Crystal, Case, Functional, Remark, Result
alpha-quartz silicon dioxide, "Hf–S defect pair (Hf_{Si}–S_{O}), charge +1, spin 1/2, about C1 symmetry, nucleus: S with 1 Si at 2.13 Å and 1 Hf at 2.74 Å, part of the defect and with the most spin", HSE06 hybrid DFT, -, ³³S nuclear quadrupole coupling constant -39.5 MHz; nuclear quadrupole coupling asymmetry η 0.78; atomic spin population (Voronoi partitioning) 0.873 electrons; site-projected net spin of s character (PAW sphere) 0.017 electrons; l = 1 component of the spin population in the atom's PAW sphere 0.523 electrons; atomic d spin population ρ_d (PAW sphere) 0.001 electrons
hydroxylated (-111) face of monoclinic-phase HfO2 with singly coordinated OH at 2.3 nm⁻² and bridging OH at 2.3 nm⁻², "band of the skeletal bend at CH bonded to two C (the 2nd highest in wavenumber of 3 such; one mode per cell) at the reacting site after the step OH* + aniline → NHPh* + H2O, 1.3 nm² supercell", r2SCAN+rVV10, not checked against measurements; the product may have lower forms, "infrared intensity I_⊥ (per cell, field perpendicular to the surface plane) 2.7 km/mol"